First-principles data

As1 Pd1 Tb1 (Pnma), conduction-band electrons; r²SCAN+SOC (remark: The undoped crystal's own electrons and holes change the coefficient by 10 μV/K or more up to 10¹⁹ per cm³ at 300 K, up to 10²⁰ at 600 K and up to 10²⁰ at 900 K, and the second set's often at heavier doping and lower temperature too. Those values hang on the overlap, and on giving electrons and holes the same relaxation time. r2SCAN can close a real gap. In the DFT code and without spin-orbit coupling, HSE06 gives these bands no gap); S at carrier concentration 1e+18 cm⁻³ and T = 900 K: -22 μV/K; S at carrier concentration 1e+19 cm⁻³ and T = 900 K: -29 μV/K; S at carrier concentration 1e+20 cm⁻³ and T = 900 K: -90 μV/K; S at carrier concentration 1e+21 cm⁻³ and T = 900 K: -116 μV/K
Mg1 O6 Pd1 Te1 (P-31c), valence-band holes; r²SCAN+SOC; S at carrier concentration 1e+18 cm⁻³ and T = 900 K: 850 μV/K; S at carrier concentration 1e+19 cm⁻³ and T = 900 K: 652 μV/K; S at carrier concentration 1e+20 cm⁻³ and T = 900 K: 453 μV/K; S at carrier concentration 1e+21 cm⁻³ and T = 900 K: 253 μV/K
Na2PdF4 (P21/c), electrons; r²SCAN+SOC (remark: The undoped crystal's own electrons and holes change the coefficient by 10 μV/K or more up to 10¹⁸ per cm³ at 900 K, and the second set's often at heavier doping and lower temperature too. Those values hang on the gap, and on giving electrons and holes the same relaxation time. r2SCAN usually makes a gap too narrow. HSE06 gives these bands a gap of 3.61 eV; The electrons are so heavy that they may hop rather than move in bands, which the calculation assumes); S at carrier concentration 1e+18 cm⁻³ and T = 900 K: -766 μV/K; S at carrier concentration 1e+19 cm⁻³ and T = 900 K: -667 μV/K; S at carrier concentration 1e+20 cm⁻³ and T = 900 K: -469 μV/K; S at carrier concentration 1e+21 cm⁻³ and T = 900 K: -267 μV/K
As4 Be2 Ge1 Sn1 (I-4), valence-band holes; r²SCAN+SOC (remark: The undoped crystal's own electrons and holes change the coefficient by 10 μV/K or more up to 10¹⁸ per cm³ at 900 K, and the second set's often at heavier doping and lower temperature too. Those values hang on the gap, and on giving electrons and holes the same relaxation time. r2SCAN usually makes a gap too narrow. HSE06 gives these bands a gap of 1.19 eV); S at carrier concentration 1e+18 cm⁻³ and T = 900 K: 483 μV/K; S at carrier concentration 1e+19 cm⁻³ and T = 900 K: 410 μV/K; S at carrier concentration 1e+20 cm⁻³ and T = 900 K: 230 μV/K; S at carrier concentration 1e+21 cm⁻³ and T = 900 K: 98 μV/K
As1 Na1 Sr1 (P-62m), valence-band holes; r²SCAN+SOC; S at carrier concentration 1e+18 cm⁻³ and T = 900 K: 683 μV/K; S at carrier concentration 1e+19 cm⁻³ and T = 900 K: 486 μV/K; S at carrier concentration 1e+20 cm⁻³ and T = 900 K: 300 μV/K; S at carrier concentration 1e+21 cm⁻³ and T = 900 K: 167 μV/K
Al1 Ir1 Ti1 Zn1 (F-43m), valence-band holes; r²SCAN+SOC (remark: The undoped crystal's own electrons and holes change the coefficient by 10 μV/K or more up to 10¹⁹ per cm³ at 600 K and up to 10²⁰ at 900 K, and the second set's often at heavier doping and lower temperature too. Those values hang on the gap, and on giving electrons and holes the same relaxation time. HSE06 gives these bands a gap of 0.71 eV); S at carrier concentration 1e+18 cm⁻³ and T = 900 K: 76 μV/K; S at carrier concentration 1e+19 cm⁻³ and T = 900 K: 105 μV/K; S at carrier concentration 1e+20 cm⁻³ and T = 900 K: 278 μV/K; S at carrier concentration 1e+21 cm⁻³ and T = 900 K: 230 μV/K
Cl5 Cs3 Zn1 (I4/mcm), valence-band holes; r²SCAN+SOC (remark: The holes are so heavy that they may hop rather than move in bands, which the calculation assumes); S at carrier concentration 1e+18 cm⁻³ and T = 900 K: 819 μV/K; S at carrier concentration 1e+19 cm⁻³ and T = 900 K: 621 μV/K; S at carrier concentration 1e+20 cm⁻³ and T = 900 K: 422 μV/K; S at carrier concentration 1e+21 cm⁻³ and T = 900 K: 220 μV/K
Ba4 Nb2 O12 W1 (R3m), conduction-band electrons; HSE06+SOC; S at carrier concentration 1e+18 cm⁻³ and T = 900 K: -737 μV/K; S at carrier concentration 1e+19 cm⁻³ and T = 900 K: -539 μV/K; S at carrier concentration 1e+20 cm⁻³ and T = 900 K: -346 μV/K; S at carrier concentration 1e+21 cm⁻³ and T = 900 K: -184 μV/K
benitoite (BaTiSi3O9), conduction-band electrons; HSE06+SOC (remark: The electrons are so heavy that they may hop rather than move in bands, which the calculation assumes); S at carrier concentration 1e+18 cm⁻³ and T = 900 K: -871 μV/K; S at carrier concentration 1e+19 cm⁻³ and T = 900 K: -672 μV/K; S at carrier concentration 1e+20 cm⁻³ and T = 900 K: -474 μV/K; S at carrier concentration 1e+21 cm⁻³ and T = 900 K: -273 μV/K
Ag1 Cd2 In1 S4 (I-42m), valence-band holes; HSE06+SOC; S at carrier concentration 1e+18 cm⁻³ and T = 900 K: 740 μV/K; S at carrier concentration 1e+19 cm⁻³ and T = 900 K: 542 μV/K; S at carrier concentration 1e+20 cm⁻³ and T = 900 K: 346 μV/K; S at carrier concentration 1e+21 cm⁻³ and T = 900 K: 167 μV/K
celestine (strontium sulfate) (Pnma), valence-band holes; HSE06+SOC; S at carrier concentration 1e+18 cm⁻³ and T = 900 K: 855 μV/K; S at carrier concentration 1e+19 cm⁻³ and T = 900 K: 656 μV/K; S at carrier concentration 1e+20 cm⁻³ and T = 900 K: 458 μV/K; S at carrier concentration 1e+21 cm⁻³ and T = 900 K: 262 μV/K
Sn1 Sr4 Te5 (I4/mmm), conduction-band electrons; r²SCAN+SOC (remark: The undoped crystal's own electrons and holes change the coefficient by 10 μV/K or more up to 10¹⁸ per cm³ at 900 K, and the second set's often at heavier doping and lower temperature too. Those values hang on the gap, and on giving electrons and holes the same relaxation time. r2SCAN usually makes a gap too narrow. HSE06 gives these bands a gap of 1.08 eV); S at carrier concentration 1e+18 cm⁻³ and T = 900 K: -523 μV/K; S at carrier concentration 1e+19 cm⁻³ and T = 900 K: -378 μV/K; S at carrier concentration 1e+20 cm⁻³ and T = 900 K: -207 μV/K; S at carrier concentration 1e+21 cm⁻³ and T = 900 K: -77 μV/K
Ba2 Li1 N4 Re1 (P2_1/m), conduction-band electrons; r²SCAN+SOC; S at carrier concentration 1e+18 cm⁻³ and T = 900 K: -622 μV/K; S at carrier concentration 1e+19 cm⁻³ and T = 900 K: -424 μV/K; S at carrier concentration 1e+20 cm⁻³ and T = 900 K: -230 μV/K; S at carrier concentration 1e+21 cm⁻³ and T = 900 K: -69 μV/K
thallium chlorate (R3m), conduction-band electrons; r²SCAN+SOC; S at carrier concentration 1e+18 cm⁻³ and T = 900 K: -782 μV/K; S at carrier concentration 1e+19 cm⁻³ and T = 900 K: -584 μV/K; S at carrier concentration 1e+20 cm⁻³ and T = 900 K: -386 μV/K; S at carrier concentration 1e+21 cm⁻³ and T = 900 K: -195 μV/K
CuHg2AlSe4 (I-4), electrons; r²SCAN+SOC (remark: The undoped crystal's own electrons and holes change the coefficient by 10 μV/K or more up to 10¹⁸ per cm³ at 600 K and up to 10¹⁹ at 900 K, and the second set's often at heavier doping and lower temperature too. Those values hang on the gap, and on giving electrons and holes the same relaxation time. r2SCAN usually makes a gap too narrow. HSE06 gives these bands a gap of 0.82 eV); S at carrier concentration 1e+18 cm⁻³ and T = 900 K: -94 μV/K; S at carrier concentration 1e+19 cm⁻³ and T = 900 K: -107 μV/K
calcium acid pyrophosphate (C2/c), conduction-band electrons; r²SCAN+SOC; S at carrier concentration 1e+18 cm⁻³ and T = 900 K: -556 μV/K; S at carrier concentration 1e+19 cm⁻³ and T = 900 K: -359 μV/K; S at carrier concentration 1e+20 cm⁻³ and T = 900 K: -174 μV/K
Lu1 O12 Y7 (I2_12_12_1), conduction-band electrons; r²SCAN+SOC; S at carrier concentration 1e+18 cm⁻³ and T = 900 K: -563 μV/K; S at carrier concentration 1e+19 cm⁻³ and T = 900 K: -366 μV/K; S at carrier concentration 1e+20 cm⁻³ and T = 900 K: -181 μV/K; S at carrier concentration 1e+21 cm⁻³ and T = 900 K: -50 μV/K
Ag1 In1 S1 Se1 (Cc), valence-band holes; HSE06+SOC; S at carrier concentration 1e+18 cm⁻³ and T = 900 K: 697 μV/K; S at carrier concentration 1e+19 cm⁻³ and T = 900 K: 501 μV/K; S at carrier concentration 1e+20 cm⁻³ and T = 900 K: 311 μV/K; S at carrier concentration 1e+21 cm⁻³ and T = 900 K: 151 μV/K
Cd1 Mg3 S4 (P-43m), valence-band holes; r²SCAN+SOC; S at carrier concentration 1e+18 cm⁻³ and T = 900 K: 826 μV/K; S at carrier concentration 1e+19 cm⁻³ and T = 900 K: 628 μV/K; S at carrier concentration 1e+20 cm⁻³ and T = 900 K: 430 μV/K; S at carrier concentration 1e+21 cm⁻³ and T = 900 K: 235 μV/K
Pr2Ti2O5S2 (I4/mmm), holes; r²SCAN+SOC (remark: The undoped crystal's own electrons and holes change the coefficient by 10 μV/K or more up to 10¹⁸ per cm³ at 900 K, and the second set's often at heavier doping and lower temperature too. Those values hang on the gap, and on giving electrons and holes the same relaxation time. r2SCAN usually makes a gap too narrow. In the DFT code and without spin-orbit coupling, HSE06 gives these bands a gap of 2.05 eV); S at carrier concentration 1e+18 cm⁻³ and T = 900 K: 613 μV/K; S at carrier concentration 1e+19 cm⁻³ and T = 900 K: 459 μV/K; S at carrier concentration 1e+20 cm⁻³ and T = 900 K: 271 μV/K; S at carrier concentration 1e+21 cm⁻³ and T = 900 K: 145 μV/K
Ge4Te3Se (R3m), electrons; r²SCAN+SOC (remark: The undoped crystal's own electrons and holes change the coefficient by 10 μV/K or more up to 10¹⁸ per cm³ at 300 K, up to 10¹⁹ at 600 K and up to 10²⁰ at 900 K, and the second set's often at heavier doping and lower temperature too. Those values, of which some even have their sign reversed, hang on the gap, and on giving electrons and holes the same relaxation time. r2SCAN usually makes a gap too narrow. HSE06 gives these bands a gap of 0.42 eV); S at carrier concentration 1e+18 cm⁻³ and T = 900 K: 106 μV/K; S at carrier concentration 1e+19 cm⁻³ and T = 900 K: 25 μV/K; S at carrier concentration 1e+20 cm⁻³ and T = 900 K: -178 μV/K; S at carrier concentration 1e+21 cm⁻³ and T = 900 K: -136 μV/K
Ca1 Sr4 Te5 (I4/mmm), valence-band holes; r²SCAN+SOC; S at carrier concentration 1e+18 cm⁻³ and T = 900 K: 606 μV/K; S at carrier concentration 1e+19 cm⁻³ and T = 900 K: 408 μV/K; S at carrier concentration 1e+20 cm⁻³ and T = 900 K: 218 μV/K; S at carrier concentration 1e+21 cm⁻³ and T = 900 K: 81 μV/K
coesite (silica) (C2/c), conduction-band electrons; HSE06+SOC; S at carrier concentration 1e+18 cm⁻³ and T = 900 K: -540 μV/K; S at carrier concentration 1e+19 cm⁻³ and T = 900 K: -343 μV/K; S at carrier concentration 1e+20 cm⁻³ and T = 900 K: -160 μV/K
AgGaAl4S8 (P-42m), holes; r²SCAN+SOC; S at carrier concentration 1e+18 cm⁻³ and T = 900 K: 753 μV/K; S at carrier concentration 1e+19 cm⁻³ and T = 900 K: 554 μV/K; S at carrier concentration 1e+20 cm⁻³ and T = 900 K: 356 μV/K; S at carrier concentration 1e+21 cm⁻³ and T = 900 K: 159 μV/K
antiperovskite Sc3PbB, valence-band holes; r²SCAN+SOC (remark: The undoped crystal's own electrons and holes change the coefficient by 10 μV/K or more up to 10²¹ per cm³ at 300 K, up to 10²¹ at 600 K and up to 10²¹ at 900 K, and the second set's often at heavier doping and lower temperature too. Those values hang on the overlap, and on giving electrons and holes the same relaxation time. r2SCAN can close a real gap. HSE06 gives these bands no gap); S at carrier concentration 1e+18 cm⁻³ and T = 900 K: 36 μV/K; S at carrier concentration 1e+19 cm⁻³ and T = 900 K: 37 μV/K; S at carrier concentration 1e+20 cm⁻³ and T = 900 K: 41 μV/K; S at carrier concentration 1e+21 cm⁻³ and T = 900 K: 63 μV/K
C2H2N8O3Pb (C2/c), conduction-band electrons; HSE06+SOC; S at carrier concentration 1e+18 cm⁻³ and T = 900 K: -749 μV/K; S at carrier concentration 1e+19 cm⁻³ and T = 900 K: -551 μV/K; S at carrier concentration 1e+20 cm⁻³ and T = 900 K: -353 μV/K; S at carrier concentration 1e+21 cm⁻³ and T = 900 K: -156 μV/K
LiSr2SiO4F (P21/m), electrons; HSE06+SOC; S at carrier concentration 1e+18 cm⁻³ and T = 900 K: -539 μV/K; S at carrier concentration 1e+19 cm⁻³ and T = 900 K: -343 μV/K; S at carrier concentration 1e+20 cm⁻³ and T = 900 K: -160 μV/K
GeAs4Se7 (P-3m1), holes; r²SCAN+SOC (remark: The undoped crystal's own electrons and holes change the coefficient by 10 μV/K or more up to 10¹⁹ per cm³ at 600 K and up to 10²⁰ at 900 K, and the second set's often at heavier doping and lower temperature too. Those values, of which some even have their sign reversed, hang on the gap, and on giving electrons and holes the same relaxation time. r2SCAN usually makes a gap too narrow. HSE06 gives these bands a gap of 0.66 eV); S at carrier concentration 1e+18 cm⁻³ and T = 900 K: -29 μV/K; S at carrier concentration 1e+19 cm⁻³ and T = 900 K: 161 μV/K; S at carrier concentration 1e+20 cm⁻³ and T = 900 K: 310 μV/K; S at carrier concentration 1e+21 cm⁻³ and T = 900 K: 133 μV/K
hexagonal sodium antimonide, conduction-band electrons; r²SCAN+SOC; S at carrier concentration 1e+18 cm⁻³ and T = 900 K: -375 μV/K; S at carrier concentration 1e+19 cm⁻³ and T = 900 K: -197 μV/K; S at carrier concentration 1e+20 cm⁻³ and T = 900 K: -86 μV/K
delafossite LaCuO2 (R-3m), conduction-band electrons; r²SCAN+SOC; S at carrier concentration 1e+18 cm⁻³ and T = 900 K: -720 μV/K; S at carrier concentration 1e+19 cm⁻³ and T = 900 K: -522 μV/K; S at carrier concentration 1e+20 cm⁻³ and T = 900 K: -326 μV/K; S at carrier concentration 1e+21 cm⁻³ and T = 900 K: -146 μV/K
molybdenum difluoride dioxide (Pmc2_1), valence-band holes; HSE06+SOC; S at carrier concentration 1e+18 cm⁻³ and T = 900 K: 724 μV/K; S at carrier concentration 1e+19 cm⁻³ and T = 900 K: 525 μV/K; S at carrier concentration 1e+20 cm⁻³ and T = 900 K: 327 μV/K; S at carrier concentration 1e+21 cm⁻³ and T = 900 K: 128 μV/K
Bi1 Ca1 O3 (P2_1/c), valence-band holes; HSE06+SOC; S at carrier concentration 1e+18 cm⁻³ and T = 900 K: 725 μV/K; S at carrier concentration 1e+19 cm⁻³ and T = 900 K: 528 μV/K; S at carrier concentration 1e+20 cm⁻³ and T = 900 K: 330 μV/K; S at carrier concentration 1e+21 cm⁻³ and T = 900 K: 139 μV/K